{"formula": "Mg27Se26S", "sg": "Fm-3m", "case": "(100) surface", "xc": "r²SCAN", "E_vac − E_VBM [eV]": 5.53}
{"formula": "AlBiSe3", "sg": "Ama2, orthorhombic", "case": "(010)-oriented surface", "xc": "r2SCAN+D4", "E_vac − E_VBM [eV]": 6.08}
{"formula": "Ga2O4Sn", "sg": "Ama2, orthorhombic", "case": "(100)-oriented surface", "xc": "r²SCAN", "E_vac − E_VBM [eV]": 6.67}
{"formula": "Ag8Bi7Cl40K8Sc", "sg": "P-1, triclinic", "case": "(112)-oriented surface", "xc": "r²SCAN", "E_vac − E_VBM [eV]": 6.34}
{"formula": "CePdBi", "sg": "F-43m", "case": "(100) surface", "xc": "r2SCAN+rVV10", "E_vac − E_VBM [eV]": 3.57}
{"formula": "BiCs3Se3", "sg": "P2_13, cubic", "case": "(100)-oriented surface", "xc": "r²SCAN", "E_vac − E_VBM [eV]": 3.95}
{"formula": "Ca2Ge3O8", "sg": "C2/m, monoclinic", "case": "(31-1)-oriented surface", "xc": "r²SCAN", "E_vac − E_VBM [eV]": 6.77}
{"formula": "Hg4CdS5", "sg": "P3m1", "case": "(11-20) surface", "xc": "r2SCAN+rVV10", "E_vac − E_VBM [eV]": 5.59}
{"formula": "BaYCuTe3", "sg": "Cmcm", "case": "(130) surface", "xc": "r2SCAN+rVV10", "E_vac − E_VBM [eV]": 4.25}
{"formula": "BiCaO5Ta", "sg": "Pbca, orthorhombic", "case": "(001)-oriented surface", "xc": "r²SCAN", "E_vac − E_VBM [eV]": 6.52}
{"formula": "Cs3Mo2Cl9", "sg": "P63/mmc", "case": "(10-10) surface", "xc": "r2SCAN+U+rVV10", "E_vac − E_VBM [eV]": 6.05}
{"formula": "CsHgPrSe3", "sg": "Cmcm, orthorhombic", "case": "(010)-oriented surface", "xc": "r2SCAN+rVV10", "remark": "4f levels left out", "E_vac − E_VBM [eV]": 3.32}
{"formula": "AlCuGeTe4", "sg": "I-4, tetragonal", "case": "(100)-oriented surface", "xc": "r2SCAN+rVV10", "E_vac − E_VBM [eV]": 4.74}
{"formula": "strontium gallate (SrGa2O4)", "sg": "P2_1, monoclinic", "case": "(001)-oriented surface", "xc": "r²SCAN", "E_vac − E_VBM [eV]": 5.42}
{"formula": "GeIr2O6", "sg": "C2/m, monoclinic", "case": "(001)-oriented surface", "xc": "r2SCAN+rVV10", "E_vac − E_VBM [eV]": 6.24}
{"formula": "lead dioxide (PbO2)", "sg": "Pnma, orthorhombic", "case": "(101)-oriented surface", "xc": "r²SCAN", "E_vac − E_VBM [eV]": 8.07}
{"formula": "Ba24CrZr5O36", "sg": "P-1", "case": "(1-10) surface", "xc": "r²SCAN", "E_vac − E_VBM [eV]": 2.45}
{"formula": "Bi2Se5Sr2", "sg": "P-3m1, trigonal", "case": "(0001)-oriented surface", "xc": "r2SCAN+rVV10", "E_vac − E_VBM [eV]": 6.50}
{"formula": "NdSbO4", "sg": "C2/c", "case": "(010) surface", "xc": "r²SCAN", "remark": "4f levels left out", "E_vac − E_VBM [eV]": 7.22}
{"formula": "K3O6Te2Tl", "sg": "P-3, trigonal", "case": "(10-11)-oriented surface", "xc": "r²SCAN", "E_vac − E_VBM [eV]": 4.61}
{"formula": "CI2Y2", "sg": "P-3m1, trigonal", "case": "(0001)-oriented surface", "xc": "r2SCAN+rVV10", "E_vac − E_VBM [eV]": 5.36}
{"formula": "SSe2Zn3", "sg": "Cmc2_1, orthorhombic", "case": "(100)-oriented surface", "xc": "r2SCAN+rVV10", "E_vac − E_VBM [eV]": 6.19}
{"formula": "Cs2Mo3O10", "sg": "C2/c, monoclinic", "case": "(110)-oriented surface", "xc": "r²SCAN", "E_vac − E_VBM [eV]": 6.94}
{"formula": "LuNaTe2", "sg": "R-3m, rhombohedral", "case": "(10-14)-oriented surface", "xc": "r2SCAN+rVV10", "E_vac − E_VBM [eV]": 5.02}